DFT results

Nb5O9 (space group P-1, #2)
functional: HSE06
size of the largest magnetic moment inside any niobium atomic sphere: 0.53 Bohr magnetons

Rb4OsN3 (space group P-1)
functional: HSE06
size of the largest magnetic moment inside any nitrogen atomic sphere: 0.24 Bohr magnetons
size of the largest magnetic moment inside any osmium atomic sphere: 0.24 Bohr magnetons

Na2TlVCl6 (space group P1)
functional: HSE06
size of the largest magnetic moment inside any vanadium atomic sphere: 1.76 Bohr magnetons

KPbCuCl6 (space group C2, #5)
functional: HSE06
size of the largest magnetic moment inside any copper atomic sphere: 0.67 Bohr magnetons
size of the largest magnetic moment inside any lead atomic sphere: 0.18 Bohr magnetons
size of the largest magnetic moment inside any chlorine atomic sphere: 0.17 Bohr magnetons

SrLaNiO4 (space group Cmcm, #63)
functional: HSE06
size of the largest magnetic moment inside any nickel atomic sphere: 1.18 Bohr magnetons

LaCeY2N4 (space group P2/m, #10)
functional: HSE06
size of the largest magnetic moment inside any cerium atomic sphere: 0.85 Bohr magnetons

RbCeCu2F8 (space group I422, #97)
functional: HSE06
size of the largest magnetic moment inside any cerium atomic sphere: 0.93 Bohr magnetons
size of the largest magnetic moment inside any copper atomic sphere: 0.81 Bohr magnetons

Na3LiCrSbO6 (space group C2, #5)
functional: HSE06
size of the largest magnetic moment inside any chromium atomic sphere: 2.50 Bohr magnetons

KCr3O5 (space group C2/m, #12)
functional: HSE06
size of the largest magnetic moment inside any chromium atomic sphere: 2.48 Bohr magnetons

Ag2V2O7 (space group C2/m, #12)
functional: HSE06
size of the largest magnetic moment inside any silver atomic sphere: 0.50 Bohr magnetons

Mn2CrTaO6 (space group R3, #146)
functional: HSE06
size of the largest magnetic moment inside any manganese atomic sphere: 4.18 Bohr magnetons
size of the largest magnetic moment inside any chromium atomic sphere: 2.44 Bohr magnetons

KNaCe2Br8 (space group P2/m)
functional: HSE06
size of the largest magnetic moment inside any cerium atomic sphere: 0.99 Bohr magnetons